Compound & Space group & System & Functional & Result & experiment \\
\hline
rhombohedral KHgBr$_3$ & R3c, no. 161 & - & LAK & calculated energy band gap 0.81 eV & - \\
SbNbS4 & P3m1 & - & GGA-PBEsol & electronic DOS in a window of about ±0.2 eV centered on the Fermi energy 0.598 states/eV per atom & - \\
tetragonal Hf$_2$TiC$_3$ & I4/mmm, no. 139 & - & PET-OMat-S (machine-learned potential) & V/N 11.8 Å³ per atom & - \\
FePd3 & P4/mmm & on the lattice of FeCo3 & GGA-PBEsol & net magnetic moment μ 0.73 μB/atom & unstrained FePd3 (Cu3Au type, Pm-3m): saturation moment per atom = 1.06 μB (300 K) \\